{"formula": "iron orthosilicate olivine", "case": "temperature: 300, mass of: Fe, mass: 24.3", "xc": "Boltzmann equation in r²SCAN+U, with Fe's mass set to 24.3", "mean width of the phonons, as a share of their frequency, at 300 K by the Boltzmann equation in r2SCAN+U, with one element's mass changed [%]": 3.07, "share of the lattice thermal conductivity that is tunnelling between modes at 300 K by the Boltzmann equation in r2SCAN+U, with one element's mass changed [%]": 14.77, "share of the heat-carrying phonons' scattering that is by four-phonon collisions at 300 K by the Boltzmann equation in r2SCAN+U, with one element's mass changed [%]": 9.5, "free path beyond which half of the heat is carried at 300 K by the Boltzmann equation in r2SCAN+U, with one element's mass changed [nm]": 14.7}
{"formula": "vanadium monoxide", "sg": "Pmmn", "case": "temperature: 300, mass of: O, mass: 32.0", "xc": "Boltzmann equation in r²SCAN+U, with O's mass set to 32", "mean width of the phonons, as a share of their frequency, at 300 K by the Boltzmann equation in r2SCAN+U, with one element's mass changed [%]": 0.37, "share of the lattice thermal conductivity that is tunnelling between modes at 300 K by the Boltzmann equation in r2SCAN+U, with one element's mass changed [%]": 0.20, "share of the heat-carrying phonons' scattering that is by four-phonon collisions at 300 K by the Boltzmann equation in r2SCAN+U, with one element's mass changed [%]": 12.0, "free path beyond which half of the heat is carried at 300 K by the Boltzmann equation in r2SCAN+U, with one element's mass changed [nm]": 44.6}